DFT results

Task: estimate the a learned potential, on a structure that it relaxed and DFT didn't result for rock-salt ZrN (partner: ZnO(10-10)).
Answer: MLIP work of adhesion to ZnO(101̄0) (MLIP-relaxed structure, no DFT relaxation) 1.49 J m-2, wetting ratio Wad/2γ with ZnO(101̄0) (ML potential at its own optimized geometry, not DFT-optimized) 0.39 and interface energy with ZnO(101̄0) (MLIP, on an MLIP-relaxed structure without DFT relaxation) 1.66 J m-2